DFT results

HSE06 predicts that a Sr dopant on a Hf site (Sr_Hf) in ordered Hf0.5Zr0.5O2 (space group Pc) (polar orthorhombic phase, Hf and Zr in alternate (001) planes, charge -1, spin 1/2, about C1 symmetry, nucleus: Hf with 7 O at 2.03 to 2.26 Å, 2.08 Å from the atom with the most spin) (remark: this charge is never the stable one; the isotropic part lacks core polarization) has a smallest-magnitude principal value of the ¹⁷⁷Hf hyperfine tensor of -24.1 MHz, an intermediate-magnitude principal value of the ¹⁷⁷Hf hyperfine tensor of -25.7 MHz and a hafnium-177 hyperfine interaction tensor eigenvalue farthest from zero of -27.4 MHz.
HSE06 predicts that a Nb dopant on a Hf site (Nb_Hf) in monoclinic HfO2 (space group P21/c) (charge 0, spin 1/2, about C1 symmetry, nucleus: Hf with 7 O at 2.03 to 2.26 Å, 3.28 Å from the atom with the most spin) (remark: hardly checked against measurements for such a metal; the isotropic part lacks core polarization) has a smallest-magnitude principal value of the ¹⁷⁷Hf hyperfine tensor of 6.94 MHz, an intermediate-magnitude principal value of the ¹⁷⁷Hf hyperfine tensor of 7.27 MHz and a hafnium-177 hyperfine interaction tensor eigenvalue farthest from zero of 8.00 MHz.
HSE06 gives a defect pair of an Al dopant on a Si site and a P dopant on a Si site (Al_Si–P_Si) in zircon-type HfSiO4 (charge -1, spin 1/2, about C1 symmetry, nucleus: Hf with 8 O at 2.10 to 2.27 Å, 3.49 Å from the atom with the most spin) (remark: this charge is never the stable one; the isotropic part lacks core polarization) a smallest-magnitude principal value of the ¹⁷⁷Hf hyperfine tensor of -6.12 MHz, an intermediate-magnitude principal value of the ¹⁷⁷Hf hyperfine tensor of -7.09 MHz and a hafnium-177 hyperfine interaction tensor eigenvalue farthest from zero of -7.17 MHz.
HSE06 gives Hf on Al's site next to N on O's site in alpha-Al2O3 (space group R-3c) (charge +1, spin 1/2, about C1 symmetry, nucleus: Hf with 5 O at 1.97 to 2.14 Å and 1 N at 2.16 Å, part of the defect, 2.16 Å from the atom with the most spin) (remark: the isotropic part lacks core polarization) a smallest-magnitude principal value of the ¹⁷⁷Hf hyperfine tensor of 33.7 MHz, an intermediate-magnitude principal value of the ¹⁷⁷Hf hyperfine tensor of 34.5 MHz and a hafnium-177 hyperfine interaction tensor eigenvalue farthest from zero of 63.7 MHz.